| Crystal | Space group | Functional | Remark | Calculated band gap [eV] |
|---|---|---|---|---|
| monoclinic platinum protactinium oxide PtPaO5 | C2/c, monoclinic | DFT-HSE06 | - | 0.00 |
| CsYCuBr5 | C2/c | DFT-HSE06 | - | 3.57 |
| rhombohedral rubidium samarium zirconium selenide Rb3Sm3ZrSe8 | R-3m, rhombohedral | DFT-HSE06 | 4f levels left out | 2.17 |
| rhombohedral rubidium lanthanum plutonium oxide Rb3La3PuO8 | R-3m, rhombohedral | r2SCAN+U | - | 1.89 |
| monoclinic BaS2F10 | C2/c, monoclinic | r2SCAN+rVV10 | - | 5.11 |
| Rb2Ge2O3 | I213 | DFT-HSE06 | - | 2.55 |
| Rb3Tl3MgBr8 | R-3m | r2SCAN+rVV10 | - | 3.77 |
| triclinic Na4Ge2S5 | P-1, triclinic | DFT-r2SCAN | - | 2.76 |